DFT results

CdMgTe3Zn in Cm, No. 8 by DFT-PBEsol => shear sound speed (polycrystalline) 1.738 km/s, Debye characteristic temperature from elastic data 183.5 K
NiPt2Sc in P4/mmm, No. 123 by hybrid DFT (HSE06) => shear sound speed (polycrystalline) 2.631 km/s, Debye characteristic temperature from elastic data 355.2 K
ZnFe7N2 in I4/mmm by DFT-PBEsol => shear sound speed (polycrystalline) 3.009 km/s, Debye characteristic temperature from elastic data 458.2 K
CrMoNi10 in I4/mmm, No. 139 by PET-OMat-S (machine-learned potential) => shear sound speed (polycrystalline) 3.131 km/s, Debye characteristic temperature from elastic data 465.7 K
Al6Hf2Ti3Zr in C2/m, No. 12 by PET-OMat-S (machine-learned potential) => shear sound speed (polycrystalline) 3.195 km/s, Debye characteristic temperature from elastic data 406.5 K
YLu5Ru4In2 in I4/mmm by PET-MAD-S 1.6 (machine-learned potential) => shear sound speed (polycrystalline) 2.104 km/s, Debye characteristic temperature from elastic data 255.6 K
Cd2MgSSe3Zn in Pm, No. 6 by DFT-PBEsol => shear sound speed (polycrystalline) 1.937 km/s, Debye characteristic temperature from elastic data 221.1 K
Ag2GeS2Te in Cmc21, No. 36 by DFT-PBEsol => shear sound speed (polycrystalline) 1.706 km/s, Debye characteristic temperature from elastic data 197.8 K
Ag2BiBr4Cl2Na in P1, No. 1 by PET-OMat-S (machine-learned potential) => shear sound speed (polycrystalline) 1.044 km/s, Debye characteristic temperature from elastic data 111.9 K
Li4Ba3SrP4 in C2/m by DFT-PBEsol => shear sound speed (polycrystalline) 2.929 km/s, Debye characteristic temperature from elastic data 334.4 K
NiPd5V2 in I4/mmm, No. 139 by PET-OMat-S (machine-learned potential) => shear sound speed (polycrystalline) 2.876 km/s, Debye characteristic temperature from elastic data 394.5 K
Fe3Si2Ti in P-3m1, No. 164 by PET-OMAD-S (machine-learned potential) => shear sound speed (polycrystalline) 4.390 km/s, Debye characteristic temperature from elastic data 656.0 K